When ordered GaP₀.₅As₀.₅ [P4̄m2] (+0.5% biaxial strain in the (100) plane) is calculated with PBEsol, the hole mass (harmonic mean over directions) is 0.138 m_e, the energy relative to the unstrained cell is 0.553 meV/atom and the mean in-plane stress, positive in tension is 0.830 GPa.

We ran PBEsol on ordered YTa₀.₅Nb₀.₅O₄ [C2] and found that its hole mass (harmonic mean over directions) is 1.808 m_e.

We ran PBE on SrCa2F6 [I4/mmm] (+2% biaxial strain in the (001) plane, other dimensions held) (remark: doubtful) and found that its hole mass (harmonic mean over directions) is 2.019 m_e.

When ordered In₀.₅Al₀.₅N [R3m] (+1.6% uniaxial strain along [0001], other dimensions held) is calculated with PBE+D3, the hole mass (harmonic mean over directions) is 0.264 m_e, the energy relative to the unstrained cell is 3.478 meV/atom and the uniaxial stress, positive in tension is 5.246 GPa.